Calculated properties

SnWO5 [Pmc21] by GGA-PBEsol -> density 5.516 g/cm³, mean distance to the nearest neighbour 1.869 Å, lattice constant a 3.548 Å, lattice constant b 5.152 Å, lattice constant c 12.60 Å, mean distance from the Sn site to its 5 nearest neighbours 2.027 Å
SnZr5N8 [F-43m, #216] by GGA-PBE -> density 5.927 g/cm³, mean distance to the nearest neighbour 2.142 Å, lattice constant a 9.165 Å, mean distance from the Zr site to its first shell of neighbours 2.204 Å
W2MoSe9 [Cmmm] by GGA-PBEsol -> density 5.112 g/cm³, mean distance to the nearest neighbour 2.447 Å, lattice constant a 9.504 Å, lattice constant b 16.45 Å, lattice constant c 4.880 Å, mean distance from the Se site to its 2 nearest neighbours 2.453 Å
tetragonal rutile SnO2 by GGA-PBEsol -> density 6.814 g/cm³, mean distance to the nearest neighbour 2.069 Å, lattice constant a 4.776 Å, lattice constant c 3.221 Å, mean distance from the Sn site to its 6 nearest neighbours 2.073 Å [measured: density = 6.99 g/cm³ (cassiterite, pure material), a = 4.738, c = 3.187 Å (tetragonal)]
InAlAsBi [Pm, #6] by GGA-PBE -> density 5.679 g/cm³, mean distance to the nearest neighbour 2.635 Å, lattice constant a 6.309 Å, lattice constant b 4.435 Å, lattice constant c 8.898 Å, β of the conventional cell 90.10 °
Ti2HgO2 [P4mm] by GGA-PBE -> density 6.048 g/cm³, mean distance to the nearest neighbour 2.163 Å, lattice constant a 3.917 Å, mean distance from the O site to its 4 nearest neighbours 2.015 Å
SiTeO4 [Cmmm] by GGA-PBEsol -> density 5.551 g/cm³, mean distance to the nearest neighbour 1.866 Å, lattice constant a 6.662 Å, lattice constant b 6.687 Å, lattice constant c 2.951 Å, mean distance from the Si site to its 6 nearest neighbours 1.835 Å
Sc2Te3 [R-3m, #166] by PBE+D3(BJ) -> density 5.519 g/cm³, mean distance to the nearest neighbour 2.859 Å, lattice constant a 4.063 Å, lattice constant c 29.84 Å, mean distance from the Sc site to its 6 nearest neighbours 2.914 Å [measured: Sc2Te3 (hexagonal): density = 5.29 g/cm³ (298 K)]
TiHfSe4 [P-6m2, #187] by PBE+D3(BJ) -> density 6.625 g/cm³, mean distance to the nearest neighbour 2.626 Å, lattice constant a 3.551 Å, lattice constant c 12.45 Å, mean distance from the Hf site to its 6 nearest neighbours 2.662 Å
Lu2AlAs3 [P-6m2, #187] by GGA-PBEsol -> density 7.788 g/cm³, mean distance to the nearest neighbour 2.759 Å, lattice constant a 3.868 Å, lattice constant c 9.902 Å, mean distance from the Lu site to its 6 nearest neighbours 2.811 Å
NaBiTi2O6 [P4mm, #99] by GGA-PBEsol -> density 5.769 g/cm³, mean distance to the nearest neighbour 1.959 Å, lattice constant a 5.403 Å, lattice constant c 4.178 Å, shortest distance from Bi to another atom 2.290 Å [measured: Na0.5Bi0.5TiO3 (alloy, rhombohedral perovskite, R3c): density = 6.01 g/cm³ (ceramic, X-ray density, powder XRD Rietveld)]
ZrSiSe [P4/nmm, #129] by PBE+D3(BJ) -> density 6.110 g/cm³, mean distance to the nearest neighbour 2.673 Å, lattice constant a 3.590 Å, lattice constant c 8.361 Å, mean distance from the Se site to its 4 nearest neighbours 2.741 Å [measured: density = 5.98 g/cm³ (tetragonal, X-ray density), a = 3.63 Å (tetragonal)]